Computed values

4H-SiC, complex formed by an interstitial O atom and a Ti-for-Si substitution, 4H host, defect with charge -2 and Cs point-group symmetry / RPBE at r2SCAN's lattice / average distance between the defect O atom and 3 neighboring Si atoms 1.802 angstrom